Computed values

We ran r²SCAN on Mn3Fe3Sn2N2 (#115) (remark: doubtful: it includes the strain energy of another functional's geometry) and found that its heat of formation is -0.1 eV atom⁻¹.
When YSc2N3 (#11) is calculated with GGA-PBEsol, the heat of formation is -2.0 eV atom⁻¹.